Relaxed structures from a DFT study of COOH adsorbed on Ru(0001) precovered with 2.9 tmm per nm²

They can include metastable forms and reference structures, such as a clean host or a free molecule. Learned potentials proposed many of the starting structures, and made any amorphous part.

A slab (C13H19O2Ru64), relaxed in rev-vdW-DF2 with the first 32 atoms held:
98
Lattice="10.8425 0 0 -5.4212 9.3898 0 0 0 22.5" pbc="T T F"
Ru 0 1.565 6
Ru 2.711 1.565 6
Ru 5.421 1.565 6
Ru 8.132 1.565 6
Ru -1.355 3.912 6
Ru 1.355 3.912 6
Ru 4.066 3.912 6
Ru 6.777 3.912 6
Ru -2.711 6.26 6
Ru 0 6.26 6
Ru 2.711 6.26 6
Ru 5.421 6.26 6
Ru -4.066 8.607 6
Ru -1.355 8.607 6
Ru 1.355 8.607 6
Ru 4.066 8.607 6
Ru 1.355 0.783 8.138
Ru 4.066 0.783 8.138
Ru 6.777 0.783 8.138
Ru 9.487 0.783 8.138
Ru 0 3.13 8.138
Ru 2.711 3.13 8.138
Ru 5.421 3.13 8.138
Ru 8.132 3.13 8.138
Ru -1.355 5.477 8.138
Ru 1.355 5.477 8.138
Ru 4.066 5.477 8.138
Ru 6.777 5.477 8.138
Ru -2.711 7.825 8.138
Ru 0 7.825 8.138
Ru 2.711 7.825 8.138
Ru 5.421 7.825 8.138
Ru -0.007 1.57 10.285
Ru 2.717 1.563 10.262
Ru 5.431 1.569 10.281
Ru 8.148 1.568 10.254
Ru -1.344 3.912 10.261
Ru 1.346 3.918 10.253
Ru 4.066 3.906 10.267
Ru 6.787 3.912 10.259
Ru -2.701 6.243 10.253
Ru 0.001 6.255 10.267
Ru 2.711 6.261 10.268
Ru 5.435 6.254 10.266
Ru -4.067 8.614 10.259
Ru -1.339 8.621 10.251
Ru 1.372 8.61 10.264
Ru 4.061 8.62 10.278
Ru 1.337 0.774 12.297
Ru 4.073 0.785 12.297
Ru 6.755 0.764 12.349
Ru 2.732 3.094 12.338
Ru 5.435 3.167 12.331
Ru 4.064 5.482 12.292
Ru 6.761 5.556 12.342
Ru 0.023 7.804 12.295
Ru 5.42 7.79 12.313
Ru -2.692 7.905 12.32
Ru 9.478 0.799 12.387
Ru 0.004 3.118 12.378
Ru 8.094 3.182 12.39
Ru -1.35 5.543 12.368
Ru 1.378 5.459 12.367
Ru 2.718 7.796 12.359
C 7.279 3.471 14.227
C 6.673 6.636 14.273
O 6.013 3.429 14.404
C -1.601 6.415 14.407
C -2.822 7.237 14.398
C -2.717 8.669 14.415
C 6.685 0.434 14.487
C 9.221 0.709 14.538
C 2.865 2.922 14.507
C 0.355 2.991 14.513
C 1.634 3.66 14.49
C 1.681 5.108 14.484
H 5.886 7.413 14.468
C 2.745 7.854 14.511
C 2.611 9.283 14.499
H -3.614 9.233 14.711
H 2.653 5.486 14.82
H -0.727 6.981 14.77
H -1.781 9.115 14.772
H 0.509 9.08 14.783
H 9.091 1.718 14.92
H 2.805 1.889 14.861
H 0.411 1.957 14.863
H 3.75 3.452 14.869
H -1.679 5.451 14.927
H 6.43 5.78 14.919
H 1.871 7.342 14.91
H 3.688 7.464 14.913
H 10.09 0.193 14.969
H 6.513 1.388 14.984
H -0.463 3.548 14.981
H 0.845 5.587 15.007
O 7.989 3.644 15.376
H 7.342 3.696 16.118

A slab (C13H19O2Ru64), relaxed in rev-vdW-DF2 with the first 32 atoms held:
98
Lattice="10.8425 0 0 -5.4212 9.3898 0 0 0 22.5" pbc="T T F"
Ru 0 1.565 6
Ru 2.711 1.565 6
Ru 5.421 1.565 6
Ru 8.132 1.565 6
Ru -1.355 3.912 6
Ru 1.355 3.912 6
Ru 4.066 3.912 6
Ru 6.777 3.912 6
Ru -2.711 6.26 6
Ru 0 6.26 6
Ru 2.711 6.26 6
Ru 5.421 6.26 6
Ru -4.066 8.607 6
Ru -1.355 8.607 6
Ru 1.355 8.607 6
Ru 4.066 8.607 6
Ru 1.355 0.783 8.138
Ru 4.066 0.783 8.138
Ru 6.777 0.783 8.138
Ru 9.487 0.783 8.138
Ru 0 3.13 8.138
Ru 2.711 3.13 8.138
Ru 5.421 3.13 8.138
Ru 8.132 3.13 8.138
Ru -1.355 5.477 8.138
Ru 1.355 5.477 8.138
Ru 4.066 5.477 8.138
Ru 6.777 5.477 8.138
Ru -2.711 7.825 8.138
Ru 0 7.825 8.138
Ru 2.711 7.825 8.138
Ru 5.421 7.825 8.138
Ru -1.348 3.908 10.246
Ru 0.001 1.567 10.261
Ru 2.725 1.566 10.283
Ru 5.422 1.561 10.259
Ru 8.137 1.57 10.272
Ru 1.368 3.918 10.254
Ru 4.058 3.916 10.285
Ru 6.785 3.909 10.257
Ru 5.424 6.247 10.254
Ru -2.708 6.251 10.268
Ru 0.014 6.26 10.269
Ru 2.724 6.256 10.259
Ru -4.059 8.612 10.263
Ru -1.343 8.616 10.275
Ru 1.344 8.613 10.259
Ru 4.059 8.614 10.255
Ru 1.37 0.775 12.292
Ru 6.815 0.755 12.348
Ru 9.482 0.784 12.301
Ru -0.021 3.081 12.34
Ru 5.434 3.153 12.326
Ru -1.343 5.469 12.294
Ru 6.822 5.552 12.335
Ru -2.71 7.8 12.319
Ru 2.689 7.807 12.289
Ru 5.401 7.905 12.334
Ru 4.084 0.791 12.377
Ru 2.71 3.123 12.373
Ru 8.096 3.175 12.387
Ru 1.342 5.461 12.365
Ru 4.09 5.537 12.376
Ru -0.005 7.788 12.356
C 7.275 3.436 14.225
C 6.989 6.621 14.249
O 6.013 3.341 14.395
C 5.59 7.071 14.407
H -3.149 7.492 14.391
C 6.884 0.365 14.476
C 4.375 0.727 14.527
C 0.032 2.809 14.491
C 2.513 3.074 14.529
C 1.198 3.654 14.483
C 1.03 5.092 14.478
C 4.497 6.091 14.478
C -0.08 7.824 14.509
C 5.34 8.48 14.471
C 0.101 9.247 14.487
H 0.207 1.776 14.81
H 0.026 5.394 14.799
H 2.201 8.987 14.755
H -4.66 9.115 14.775
H 4.577 1.735 14.886
H 2.519 2.056 14.914
H -0.871 3.241 14.918
H 3.305 3.7 14.95
H 4.788 5.133 14.929
H 7.346 5.832 14.924
H 3.592 6.503 14.948
H 0.772 7.289 14.92
H -1.039 7.465 14.9
H 4.372 8.823 14.85
H 3.486 0.267 14.977
H 7.055 1.293 15.02
H 1.82 5.636 15.009
O 7.966 3.662 15.375
H 7.309 3.692 16.109

A slab (C13H19O2Ru64), relaxed in rev-vdW-DF2 with the first 32 atoms held:
98
Lattice="10.8425 0 0 -5.4212 9.3898 0 0 0 22.5" pbc="T T F"
Ru 0 1.565 6
Ru 2.711 1.565 6
Ru 5.421 1.565 6
Ru 8.132 1.565 6
Ru -1.355 3.912 6
Ru 1.355 3.912 6
Ru 4.066 3.912 6
Ru 6.777 3.912 6
Ru -2.711 6.26 6
Ru 0 6.26 6
Ru 2.711 6.26 6
Ru 5.421 6.26 6
Ru -4.066 8.607 6
Ru -1.355 8.607 6
Ru 1.355 8.607 6
Ru 4.066 8.607 6
Ru 1.355 0.783 8.138
Ru 4.066 0.783 8.138
Ru 6.777 0.783 8.138
Ru 9.487 0.783 8.138
Ru 0 3.13 8.138
Ru 2.711 3.13 8.138
Ru 5.421 3.13 8.138
Ru 8.132 3.13 8.138
Ru -1.355 5.477 8.138
Ru 1.355 5.477 8.138
Ru 4.066 5.477 8.138
Ru 6.777 5.477 8.138
Ru -2.711 7.825 8.138
Ru 0 7.825 8.138
Ru 2.711 7.825 8.138
Ru 5.421 7.825 8.138
Ru 4.066 8.604 10.247
Ru 0.009 1.553 10.269
Ru 2.718 1.553 10.255
Ru 5.421 1.563 10.257
Ru 8.128 1.565 10.27
Ru -1.359 3.922 10.273
Ru 1.358 3.917 10.264
Ru 4.08 3.92 10.255
Ru 6.795 3.916 10.258
Ru -2.698 6.256 10.259
Ru -0.004 6.26 10.282
Ru 2.719 6.262 10.262
Ru 5.425 6.266 10.271
Ru -4.067 8.603 10.256
Ru -1.34 8.61 10.286
Ru 1.35 8.613 10.252
Ru 9.48 0.777 12.296
Ru 1.319 0.856 12.339
Ru 0.004 3.101 12.317
Ru 5.445 3.117 12.288
Ru 2.738 3.213 12.334
Ru 1.344 5.471 12.293
Ru 4.075 5.483 12.301
Ru 6.742 5.452 12.346
Ru -2.72 7.848 12.327
Ru 2.731 7.778 12.34
Ru 4.051 0.843 12.374
Ru 6.792 0.764 12.366
Ru 8.142 3.094 12.358
Ru -1.367 5.482 12.376
Ru 0.004 7.816 12.374
Ru 5.462 7.872 12.384
C 1.141 1.927 14.247
C -4.565 8.136 14.225
C 2.54 2.381 14.405
H 0.434 2.797 14.388
O -3.301 8.046 14.395
C 7.098 0.396 14.48
C 3.636 1.404 14.476
C 8.204 3.129 14.513
C 2.786 3.79 14.47
C 8.026 4.551 14.487
C 6.667 5.064 14.475
C -1.667 5.42 14.523
C 2.675 7.504 14.491
C 0.193 7.771 14.53
C 1.509 8.349 14.485
H 8.102 0.699 14.799
H 5.925 4.3 14.757
H 1.942 4.424 14.772
H 2.5 6.471 14.81
H 3.348 0.445 14.926
H 0.785 1.14 14.925
H 4.54 1.819 14.943
H 7.349 2.596 14.921
H 9.162 2.768 14.905
H 3.753 4.136 14.85
H -1.869 6.429 14.881
H 0.186 6.752 14.914
H 3.579 7.935 14.918
H 6.309 0.94 15.012
H -0.78 4.961 14.979
H 6.5 5.995 15.016
H -0.598 8.398 14.951
O 5.587 8.362 15.376
H -4.597 8.398 16.108

A slab (C13H19O2Ru64), relaxed in rev-vdW-DF2 with the first 32 atoms held:
98
Lattice="10.8425 0 0 -5.4212 9.3898 0 0 0 22.5" pbc="T T F"
Ru 0 1.565 6
Ru 2.711 1.565 6
Ru 5.421 1.565 6
Ru 8.132 1.565 6
Ru -1.355 3.912 6
Ru 1.355 3.912 6
Ru 4.066 3.912 6
Ru 6.777 3.912 6
Ru -2.711 6.26 6
Ru 0 6.26 6
Ru 2.711 6.26 6
Ru 5.421 6.26 6
Ru -4.066 8.607 6
Ru -1.355 8.607 6
Ru 1.355 8.607 6
Ru 4.066 8.607 6
Ru 1.355 0.783 8.138
Ru 4.066 0.783 8.138
Ru 6.777 0.783 8.138
Ru 9.487 0.783 8.138
Ru 0 3.13 8.138
Ru 2.711 3.13 8.138
Ru 5.421 3.13 8.138
Ru 8.132 3.13 8.138
Ru -1.355 5.477 8.138
Ru 1.355 5.477 8.138
Ru 4.066 5.477 8.138
Ru 6.777 5.477 8.138
Ru -2.711 7.825 8.138
Ru 0 7.825 8.138
Ru 2.711 7.825 8.138
Ru 5.421 7.825 8.138
Ru -0.007 1.57 10.285
Ru 2.717 1.563 10.262
Ru 5.431 1.569 10.281
Ru 8.148 1.568 10.254
Ru -1.344 3.912 10.26
Ru 1.346 3.918 10.253
Ru 4.067 3.906 10.267
Ru 6.787 3.912 10.259
Ru -2.701 6.243 10.253
Ru 0.001 6.255 10.268
Ru 2.711 6.261 10.268
Ru 5.435 6.254 10.266
Ru -4.067 8.614 10.26
Ru -1.339 8.621 10.251
Ru 1.372 8.61 10.264
Ru 4.061 8.619 10.278
Ru 1.337 0.774 12.297
Ru 4.074 0.785 12.297
Ru 6.755 0.764 12.349
Ru 2.732 3.095 12.338
Ru 5.435 3.167 12.331
Ru 4.064 5.481 12.292
Ru 6.761 5.556 12.342
Ru 0.022 7.804 12.295
Ru 5.42 7.79 12.313
Ru -2.692 7.904 12.32
Ru 9.478 0.799 12.388
Ru 0.004 3.118 12.378
Ru 8.093 3.182 12.39
Ru -1.35 5.542 12.368
Ru 1.378 5.459 12.367
Ru 2.717 7.796 12.359
C 7.279 3.472 14.227
C 6.67 6.638 14.273
O 6.013 3.43 14.404
C -1.604 6.418 14.408
C -2.825 7.239 14.398
C -2.72 8.671 14.414
C 6.685 0.436 14.486
C 9.222 0.707 14.538
C 2.866 2.924 14.507
C 0.355 2.99 14.513
C 1.633 3.66 14.49
C 1.679 5.108 14.485
H 5.883 7.415 14.467
C 2.742 7.853 14.511
C 2.611 9.283 14.499
H -3.616 9.237 14.71
H 2.649 5.487 14.822
H -0.731 6.982 14.774
H -1.783 9.117 14.772
H 0.508 9.083 14.784
H 9.092 1.716 14.922
H 2.808 1.891 14.862
H 0.412 1.956 14.862
H 3.749 3.457 14.869
H -1.683 5.452 14.925
H 6.427 5.782 14.919
H 1.867 7.343 14.909
H 3.684 7.461 14.914
H 10.09 0.19 14.969
H 6.515 1.39 14.984
H -0.463 3.546 14.982
H 0.841 5.586 15.006
O 7.989 3.645 15.376
H 7.343 3.701 16.118
